## Sn3Ge7Si2 (P3m1), Sb substituting for Sn (next to 1 Ge and 3 Sn), on 1 of 9 sublattice sites
r2SCAN+SOC results
DOS within ~0.4 eV of EF: 0.203 states/eV per atom

## CuGaSn2O6 (R3), Hg substituting for Ga, on 1 of 4 sublattice sites
DFT (LDA) results
DOS within ~0.4 eV of EF: 0.575 states/eV per atom

## WCrMn4 (F-43m), neutral W antisite on the Mn site, supercell size: 24 atoms
r2SCAN+rVV10 results
remark: doubtful
DOS within ~0.4 eV of EF: 1.021 states/eV per atom
spin polarisation of the electronic states near the Fermi level: 15.42 %
net μ_spin per cell: 19.79 μB
highest spin magnetic moment among all atomic sites: 2.287 μB

## Ti2Mo5CrN8 (P3m1)
optPBE-vdW results
DOS within ~0.4 eV of EF: 0.536 states/eV per atom
spin polarisation of the electronic states near the Fermi level: 3.92 %
highest spin magnetic moment among all atomic sites: 0.385 μB

## Au3In3BiSb2 (P3m1), Pt substituting for Au (next to 4 In and 4 Sb), on 1 of 12 sublattice sites
DFT-PBEsol results
remark: doubtful
DOS within ~0.4 eV of EF: 0.426 states/eV per atom

## spinel Mg2VO4
hybrid DFT (HSE06) results
remark: doubtful: this method may have relaxed the cell to another structure than the given one
DOS within ~0.4 eV of EF: 0.000 states/eV per atom

## Hf6C5 (R-3m)
GAM results
DOS within ~0.4 eV of EF: 0.416 states/eV per atom

## BaAg2In2 (Cmme)
HSE12s results
DOS within ~0.4 eV of EF: 0.552 states/eV per atom

## NaBi2 (Fd-3m), K substituting for Na, 6.25% K
r2SCAN+D3(BJ) results
remark: doubtful
DOS within ~0.4 eV of EF: 0.279 states/eV per atom

## Mg2NiCu3 (R-3m), neutral Cu-site vacancy, supercell size: 24 atoms
hybrid DFT (HSE06) results
DOS within ~0.4 eV of EF: 0.292 states/eV per atom

## L10 CoPt (P4/mmm), Mn substituting for Co, 25% Mn
HISS results
remark: doubtful: the cell isn't fully relaxed
DOS within ~0.4 eV of EF: 0.311 states/eV per atom
spin polarisation of the electronic states near the Fermi level: -40.92 %
net μ_spin per cell: 12.52 μB
highest spin magnetic moment among all atomic sites: 4.403 μB

## ScCu2Al3 (P6/mmm)
hybrid DFT (HSE06) results
DOS within ~0.4 eV of EF: 0.238 states/eV per atom